DFT results

formula & symmetry & method & result \\
\hline
CuCdAuSiTe4 & I-4 & Boltzmann equation in r2SCAN+rVV10 & off-diagonal share of the lattice thermal conductivity at room temperature from r2SCAN Boltzmann transport 19.55 %; ratio of maximum to minimum directional lattice thermal conductivity at room temperature from the Boltzmann transport equation with the r2SCAN functional 1.38; lattice contribution to the thermal conductivity along the least conducting axis at room temperature, calculated by solving the BTE with the r²SCAN functional 0.40 W/mK; mean relative phonon linewidth at room temperature (BTE, r2SCAN) 5.95 %; average κ$_L$ at room temperature (BTE, r2SCAN) 0.51 W/mK \\
ternary skutterudite Rh2Ge3Se3 & R-3 & Boltzmann equation in r2SCAN & off-diagonal share of the lattice thermal conductivity at room temperature from r2SCAN Boltzmann transport 3.00 %; ratio of maximum to minimum directional lattice thermal conductivity at room temperature from the Boltzmann transport equation with the r2SCAN functional 1.01; lattice contribution to the thermal conductivity along the least conducting axis at room temperature, calculated by solving the BTE with the r²SCAN functional 9.51 W/mK; mean relative phonon linewidth at room temperature (BTE, r2SCAN) 0.30 %; average κ$_L$ at room temperature (BTE, r2SCAN) 9.54 W/mK \\
Y2ZrO5 & Pnma & Boltzmann equation in r2SCAN & off-diagonal share of the lattice thermal conductivity at room temperature from r2SCAN Boltzmann transport 10.00 %; ratio of maximum to minimum directional lattice thermal conductivity at room temperature from the Boltzmann transport equation with the r2SCAN functional 1.31; lattice contribution to the thermal conductivity along the least conducting axis at room temperature, calculated by solving the BTE with the r²SCAN functional 5.85 W/mK; mean relative phonon linewidth at room temperature (r2SCAN) 1.9 %; average κ$_L$ at room temperature (BTE, r2SCAN) 6.76 W/mK \\
V$_3$RbO$_8$ & P2$_1$/m & Boltzmann equation in r2SCAN & off-diagonal share of the lattice thermal conductivity at room temperature from r2SCAN Boltzmann transport 23.00 %; κ$_{ph}$ anisotropy (most conductive over least conductive direction) at room temperature in r2SCAN 2.64; minimum over directions of the r2SCAN lattice thermal conductivity (LTC) at room temperature 0.77 W/mK; mean relative phonon linewidth at room temperature (r2SCAN) 3.0 %; average κ$_L$ at room temperature (BTE, r2SCAN) 1.49 W/mK \\